DFT (r2SCAN) run on low-density a-InGaZnO4 model with ρ = 5.53 g·cm⁻³, 12 non-hydroxyl O atoms (those within 4 Å of the defect) at interstitial H (charge +1; as a hydroxyl; nearest metals In at 2.5 Å, Zn at 2.6 Å, In at 2.6 Å, Zn at 2.7 Å and Ga at 2.9 Å) (remark: not checked against measurements; a learned potential made the glass; includes a lasting rearrangement of the glass; without the cell's charged background, about 0.2 eV higher per unit of positive charge) finished: average initial-state O 1s core-level binding energy shift relative to the same atoms in the defect-free structure = -0.03 eV